* amorphous InGaZnO_x (In/Ga/Zn molar ratio 5/1/6), O atom (bonded to 3 In and 1 Ga; 3.83 Å from the defect) at an O vacancy (charge 0; the missing O was bonded to 2 In and 2 Zn; nearest metals In at 1.4 Å, Zn at 2.2 Å, Zn at 2.6 Å, Zn at 2.6 Å and In at 2.7 Å): r2SCAN (remark: not checked against measurements; a learned potential made the glass; with the core hole its sign may differ) O 1s BE shift (initial state only) vs. mean O BE of the defect-free film 0.21 eV, initial-state ΔBE(O 1s) vs. the same atom without the defect 0.13 eV
* vacuum-separated Hf0.5Zr0.5O2 (110) slab containing 3 cation planes and constructed from the tetragonal structure (space group P42/nmc), indices defined for lattice constants 3.6, 3.6, 5.2 Å, hafnium and zirconium occupying alternate planes, nothing adsorbed: one-shot HSE06 on r2SCAN+rVV10 orbitals and geometries (remark: not checked against measurements) energy of the parent bulk crystal relative to the bulk monoclinic (P21/c) phase 125.9 meV per cation